With transition-state theory on rev-vdW-DF2//r²SCAN+rVV10 (no better than guessing on published processes), we obtain for the initial uptake of HfCl4 after the inhibitor 1-hexene (100 Pa; a layer with a one-molecule gap in each cell wherever it stays) on bare W(110) versus amorphous Si3N4 with 4.3 NH2 and 4.3 NH per nm² (precursor at 10 Pa) (remark: this method missed its lab check on sticking probabilities; first steps on ideal surfaces, not a film's selectivity; one patch of a glass that a learned potential made; the limits are for a further step that takes 1 s or no time; the slab has a lower form; this approach missed its lab check on selectivity; uptake on Si3N4 may be too high; uptake on W(110) is rough) a lower limit of log_10[R<sub>uptake</sub>(W(110))/R<sub>uptake</sub>(Si<sub>3</sub>N<sub>4</sub>)] at 150 °C of -3.0, a lower limit of log_10[R<sub>uptake</sub>(W(110))/R<sub>uptake</sub>(Si<sub>3</sub>N<sub>4</sub>)] at 250 °C of -5.8, a lower limit of log_10[R<sub>uptake</sub>(W(110))/R<sub>uptake</sub>(Si<sub>3</sub>N<sub>4</sub>)] at 350 °C of -7.7, an upper estimate of log10 of the uptake rate on W(110) relative to Si<sub>3</sub>N<sub>4</sub> at 150 °C of -1.5, an upper estimate of log10 of the uptake rate on W(110) relative to Si<sub>3</sub>N<sub>4</sub> at 250 °C of -2.1 and an upper estimate of log10 of the uptake rate on W(110) relative to Si<sub>3</sub>N<sub>4</sub> at 350 °C of -2.4.